| formula | method | remark | result |
|---|---|---|---|
| amorphous O<sub>0.6</sub>Lu<sub>0.4</sub> | r²SCAN+rVV10 | a learned potential made the glass; this method failed its lab check; its conductivities tend to be low | Allen-Feldman thermal conductivity (600 K) 0.819 W/(m K) |
| amorphous H<sub>24</sub>N<sub>7</sub>O<sub>7</sub>Si<sub>62</sub> (ρ = 2.322 g/cm³) | r²SCAN+rVV10 | a learned potential made the glass; this method failed its lab check; its conductivities tend to be low | Allen-Feldman thermal conductivity (100 K) 0.367 W/(m K); Allen-Feldman thermal conductivity (150 K) 0.481 W/(m K); Allen-Feldman thermal conductivity (200 K) 0.551 W/(m K); Allen-Feldman thermal conductivity (250 K) 0.596 W/(m K); Allen-Feldman thermal conductivity (400 K) 0.659 W/(m K); Allen-Feldman thermal conductivity (500 K) 0.678 W/(m K) |
| amorphous Hf<sub>0.74</sub>Ge<sub>0.26</sub>O<sub>2</sub> | r²SCAN+rVV10 | a learned potential made the glass; this method failed its lab check; its conductivities tend to be low | Allen-Feldman thermal conductivity (600 K) 0.908 W/(m K) |
| amorphous Zn69In24W7 oxide | r²SCAN+rVV10 | a learned potential made the glass; this method failed its lab check; its conductivities tend to be low | Allen-Feldman thermal conductivity (600 K) 0.806 W/(m K) |
| amorphous SiBO<sub>x</sub>N<sub>y</sub> (Si:B = 92:8, O:N = 8:92) | r²SCAN+rVV10 | a learned potential made the glass; this method failed its lab check; its conductivities tend to be low | Allen-Feldman thermal conductivity (100 K) 0.500 W/(m K); Allen-Feldman thermal conductivity (150 K) 0.827 W/(m K); Allen-Feldman thermal conductivity (200 K) 1.08 W/(m K); Allen-Feldman thermal conductivity (250 K) 1.28 W/(m K); Allen-Feldman thermal conductivity (400 K) 1.63 W/(m K); Allen-Feldman thermal conductivity (500 K) 1.75 W/(m K) |
| amorphous As<sub>23</sub>Ge<sub>38</sub>Te<sub>39</sub> | r²SCAN+rVV10 | a learned potential made the glass; this method failed its lab check; its conductivities tend to be low | Allen-Feldman thermal conductivity (600 K) 0.165 W/(m K) |
| amorphous Ge<sub>13</sub>S<sub>50</sub>Te<sub>37</sub> | r²SCAN+rVV10 | a learned potential made the glass; this method failed its lab check; its conductivities tend to be low | Allen-Feldman thermal conductivity (100 K) 0.119 W/(m K); Allen-Feldman thermal conductivity (150 K) 0.125 W/(m K); Allen-Feldman thermal conductivity (200 K) 0.128 W/(m K); Allen-Feldman thermal conductivity (250 K) 0.129 W/(m K); Allen-Feldman thermal conductivity (400 K) 0.131 W/(m K); Allen-Feldman thermal conductivity (500 K) 0.132 W/(m K) |
| amorphous Al71Na29 oxide | r²SCAN+rVV10 | a learned potential made the glass; this method failed its lab check; its conductivities tend to be low | Allen-Feldman thermal conductivity (600 K) 1.35 W/(m K) |
| amorphous Ge28Te72 | r²SCAN+rVV10 | a learned potential made the glass; this method failed its lab check; its conductivities tend to be low | Allen-Feldman thermal conductivity (600 K) 0.134 W/(m K) |
| amorphous Zr69Nb21Ge5Te5 oxide | r²SCAN+rVV10 | a learned potential made the glass; this method failed its lab check; its conductivities tend to be low | Allen-Feldman thermal conductivity (600 K) 1.11 W/(m K) |
| amorphous In<sub>0.77</sub>Zn<sub>0.13</sub>Ge<sub>0.1</sub>O<sub>1.485</sub> | r²SCAN+rVV10 | a learned potential made the glass; this method failed its lab check; its conductivities tend to be low | Allen-Feldman thermal conductivity (600 K) 0.830 W/(m K) |
| amorphous Hf<sub>0.49</sub>Zr<sub>0.29</sub>Al<sub>0.22</sub>O<sub>1.89</sub> | r²SCAN+rVV10 | a learned potential made the glass; this method failed its lab check; its conductivities tend to be low | Allen-Feldman thermal conductivity (600 K) 1.05 W/(m K) |
| In–Hf–Si–Ge–O glass (18.2 at.% In, 9.8 at.% Hf, 6.2 at.% Si, 2.2 at.% Ge and 63.6 at.% O) | r²SCAN+rVV10 | a learned potential made the glass; this method failed its lab check; its conductivities tend to be low | Allen-Feldman thermal conductivity (600 K) 0.793 W/(m K) |
| amorphous Al62Hf38 oxynitride with 19% N | r²SCAN+rVV10 | a learned potential made the glass; this method failed its lab check; its conductivities tend to be low | Allen-Feldman thermal conductivity (600 K) 1.12 W/(m K) |
| amorphous As<sub>0.5</sub>S<sub>0.5</sub> | r²SCAN+rVV10 | a learned potential made the glass; this method failed its lab check; its conductivities tend to be low | Allen-Feldman thermal conductivity (100 K) 0.147 W/(m K); Allen-Feldman thermal conductivity (150 K) 0.161 W/(m K); Allen-Feldman thermal conductivity (200 K) 0.169 W/(m K); Allen-Feldman thermal conductivity (250 K) 0.173 W/(m K); Allen-Feldman thermal conductivity (400 K) 0.178 W/(m K); Allen-Feldman thermal conductivity (500 K) 0.180 W/(m K) |
| amorphous SiBaO<sub>x</sub>N<sub>y</sub> (Si:Ba = 65:35, O:N = 45:55) | r²SCAN+rVV10 | a learned potential made the glass; this method failed its lab check; its conductivities tend to be low | Allen-Feldman thermal conductivity (600 K) 0.704 W/(m K) |
| amorphous Si72Ca17Mg11 oxynitride with 59% N | r²SCAN+rVV10 | a learned potential made the glass; this method failed its lab check; its conductivities tend to be low | Allen-Feldman thermal conductivity (600 K) 1.32 W/(m K) |
| amorphous Ge<sub>40</sub>Sb<sub>29</sub>Se<sub>31</sub> | r²SCAN+rVV10 | a learned potential made the glass; this method failed its lab check; its conductivities tend to be low | Allen-Feldman thermal conductivity (100 K) 0.167 W/(m K); Allen-Feldman thermal conductivity (150 K) 0.177 W/(m K); Allen-Feldman thermal conductivity (200 K) 0.181 W/(m K); Allen-Feldman thermal conductivity (250 K) 0.183 W/(m K); Allen-Feldman thermal conductivity (400 K) 0.185 W/(m K); Allen-Feldman thermal conductivity (500 K) 0.186 W/(m K) |
| amorphous Ge37As30S33 | r²SCAN+rVV10 | a learned potential made the glass; this method failed its lab check; its conductivities tend to be low | Allen-Feldman thermal conductivity (100 K) 0.195 W/(m K); Allen-Feldman thermal conductivity (150 K) 0.214 W/(m K); Allen-Feldman thermal conductivity (200 K) 0.223 W/(m K); Allen-Feldman thermal conductivity (250 K) 0.227 W/(m K); Allen-Feldman thermal conductivity (400 K) 0.233 W/(m K); Allen-Feldman thermal conductivity (500 K) 0.234 W/(m K) |
| amorphous Sn71Al29 oxide | r²SCAN+rVV10 | a learned potential made the glass; this method failed its lab check; its conductivities tend to be low | Allen-Feldman thermal conductivity (600 K) 0.973 W/(m K) |
| amorphous Ge<sub>25</sub>In<sub>13</sub>Se<sub>62</sub> | r²SCAN+rVV10 | a learned potential made the glass; this method failed its lab check; its conductivities tend to be low | Allen-Feldman thermal conductivity (600 K) 0.178 W/(m K) |
| amorphous Sn<sub>0.68</sub>Zn<sub>0.23</sub>Hf<sub>0.09</sub>O<sub>1.77</sub> | r²SCAN+rVV10 | a learned potential made the glass; this method failed its lab check; its conductivities tend to be low | Allen-Feldman thermal conductivity (100 K) 0.423 W/(m K); Allen-Feldman thermal conductivity (150 K) 0.568 W/(m K); Allen-Feldman thermal conductivity (200 K) 0.670 W/(m K); Allen-Feldman thermal conductivity (250 K) 0.743 W/(m K); Allen-Feldman thermal conductivity (400 K) 0.858 W/(m K); Allen-Feldman thermal conductivity (500 K) 0.893 W/(m K) |
| amorphous Ag<sub>11</sub>S<sub>39</sub>Sb<sub>33</sub>Te<sub>17</sub> | r²SCAN+rVV10 | a learned potential made the glass; this method failed its lab check; its conductivities tend to be low | Allen-Feldman thermal conductivity (600 K) 0.176 W/(m K) |
| amorphous La<sub>0.85</sub>Al<sub>0.15</sub>O<sub>1.5</sub> | r²SCAN+rVV10 | a learned potential made the glass; this method failed its lab check; its conductivities tend to be low | Allen-Feldman thermal conductivity (600 K) 0.776 W/(m K) |